Calculated properties

Formula & Space group & System & Method & Remark & Result \\
\hline
A-Gd$_{2}$O$_{3}$ & - & Nb on the Gd site, on 1 of 12 sublattice sites & PBEsol & doubtful & total magnetic moment per cell 75 μB; largest single-site spin moment (m$_{max}$) 6.763 μB \\
MgIn8 & I4/mmm & Cu substituting for Mg, 1 in 4 & HSE06 & doubtful: it includes the strain energy of another functional's geometry & ΔE$_{sub}$ 0.79 eV \\